low-density amorphous structure of InGaZnO4 at 4.75 grams per cubic centimetre, O atom (bonded to 2 In and 1 Ga; 2.75 Å from the defect) at interstitial H (charge -1; as H on metal; nearest metals In at 1.8 Å, Ga at 2.7 Å, Zn at 2.8 Å, Ga at 3.1 Å and In at 3.3 Å) by DFT (r2SCAN) (remark: such values missed their lab check; a learned potential made the glass; usually not the lowest form at this charge) => quadrupole coupling C_Q of ¹⁷O 4.87 MHz, field-gradient asymmetry η 0.81